{"formula": "GaNb7O12", "sg": "P-1, no. 2", "xc": "r²SCAN", "formation energy [eV/atom]": -2.52}
{"formula": "Pr3Nd2Pt2Bi", "sg": "Pna2_1, no. 33", "xc": "r²SCAN", "formation energy [eV/atom]": -0.90}
{"formula": "Tl3InZr2O10", "sg": "P-1, no. 2", "xc": "r²SCAN", "formation energy [eV/atom]": -1.93}
{"formula": "AuGa15As15I", "sg": "Cm", "xc": "r2SCANh", "formation energy [eV/atom]": -0.40}
{"formula": "Pa2GeO6", "sg": "P2_1/m, no. 11", "xc": "r2SCAN+rVV10", "formation energy [eV/atom]": -3.26}
{"formula": "L21 Ru2VGa", "xc": "r²SCAN", "formation energy [eV/atom]": -0.55}
{"formula": "Ba15PbCu8W8O48", "sg": "Pm, no. 6", "xc": "r2SCAN+U", "formation energy [eV/atom]": -2.44}
{"formula": "moganite (SiO2)", "sg": "C2/c", "xc": "r²SCAN", "formation energy [eV/atom]": -3.02, "expt.": "SiO2 (α quartz, P3121): formation enthalpy -911 kJ/mol (298.15 K)"}
{"formula": "TiSn3", "sg": "P4_2/mnm, no. 136", "xc": "PBEsol", "formation energy [eV/atom]": -0.20}
{"formula": "Cu2HgSnTe4", "sg": "Pnma, no. 62", "xc": "r2SCAN+rVV10", "formation energy [eV/atom]": -0.13}
{"formula": "CuRe8Te8Se8Cl31", "sg": "P1, no. 1", "xc": "HSE06+D3", "formation energy [eV/atom]": -0.64}
{"formula": "AcCuAs2", "sg": "Imm2, no. 44", "xc": "r2SCAN+rVV10", "formation energy [eV/atom]": -0.96}